Computed values

* CrTi2HfN4 (Pmmm): DFT (PBE) (remark: doubtful: it includes the strain energy of another functional's geometry) formation energy from the elements -1.4 eV per atom
* CsKAgSbCl6 (P42/mmc): DFT (PBEsol) formation energy from the elements -1.3 eV per atom
* TaPtSi2 (Pmn21): PET-MAD-S 1.6 (machine-learned potential) formation energy from the elements -0.4 eV per atom
* Ta3Nb3CN5 (P4mm): DFT (PBEsol) formation energy from the elements -1.1 eV per atom
* LaEuRu4Al6 (P6/mmm): MACE-MPA-0 (machine-learned potential) formation energy from the elements -0.5 eV per atom
* Ga2BAsSb2 (Imm2): PET-OMat-S (machine-learned potential) formation energy from the elements 0.1 eV per atom
* ordered In0.25Ga0.75Sb (R3m): DFT-LDA formation energy from the elements -0.1 eV per atom
* BiAlO3 (I4/mcm): SCAN formation energy from the elements -2.3 eV per atom
* IrPdSi2 (Pmn21): DFT-LDA formation energy from the elements -0.7 eV per atom
* SnSb2O6 (R3): DFT (PBE) formation energy from the elements -1.0 eV per atom
* FeSi-type MnSi: DFT (PBE) formation energy from the elements -0.5 eV per atom [lab value: formation enthalpy = -58.8 kJ/mol (298 K)]
* TiWCN (R3m): DFT (PBE) formation energy from the elements -0.7 eV per atom
* CdCu3O4 (Cm): DFT (PBEsol) formation energy from the elements -0.6 eV per atom
* cubic PbTiO3: DFT (r2SCAN) formation energy from the elements -2.6 eV per atom [lab value: PbTiO3 (macedonite, P4mm): formation enthalpy = -1198.7 kJ/mol (298.15 K)]
* LiBiF4 (R-3m): DFT-LDA formation energy from the elements -2.7 eV per atom
* LaCoP (P213): DFT (PBE) formation energy from the elements -1.0 eV per atom
* Cd3SiS (P3m1): revPBE formation energy from the elements 0.1 eV per atom
* Cu2PbO2 (C2/c): DFT (PBE) formation energy from the elements -0.7 eV per atom
* HfMoCO (P3m1): DFT (PBE) (remark: doubtful: it includes the strain energy of another functional's geometry) formation energy from the elements -1.0 eV per atom
* VMnO3 (R32): DFT (PBEsol) formation energy from the elements -1.9 eV per atom
* HfSi2C3 (P63mc): DFT (PBEsol) formation energy from the elements -0.1 eV per atom
* Y3AlO6 (Cm): DFT-LDA (remark: doubtful: it includes the strain energy of another functional's geometry) formation energy from the elements -3.7 eV per atom
* MgIn3 (P4/mmm), initial space group Cmmm: DFT-LDA formation energy from the elements 0.0 eV per atom
* RuSi2 (I4/mmm): DFT (r2SCAN) (remark: doubtful: it includes the strain energy of another functional's geometry) formation energy from the elements -0.2 eV per atom [lab value: RuSi2 (phase not stated): formation enthalpy = -16 kcal/mol (298 K)]
* Nb2Cu (P4/mmm): revPBE (remark: doubtful: it includes the strain energy of another functional's geometry) formation energy from the elements 0.6 eV per atom
* anti-Ruddlesden-Popper Ba4Sb2O (I4/mmm): DFT (PBE) formation energy from the elements -1.5 eV per atom
* Zr2Sn3S5Se5 (P3m1): DFT-LDA formation energy from the elements -0.9 eV per atom
* MgSnGe2O4 (I4mm): DFT (r2SCAN) (remark: doubtful: it includes the strain energy of another functional's geometry) formation energy from the elements -1.6 eV per atom
* Ru2Ni2CuAl5 (P2/m): revTPSS (remark: doubtful: it includes the strain energy of another functional's geometry) formation energy from the elements -0.6 eV per atom
* alpha-GeTe (R3m): r²SCAN+rVV10 (remark: doubtful: it includes the strain energy of another functional's geometry) formation energy from the elements 0.0 eV per atom [lab value: formation enthalpy = -33.4 kJ/mol (298 K)]
* Ru5Co4Ni (P4/mmm): MACE-MPA-0 (machine-learned potential) formation energy from the elements 0.3 eV per atom
* PbGe3Se4 (Cm): DFT (PBEsol) formation energy from the elements -0.3 eV per atom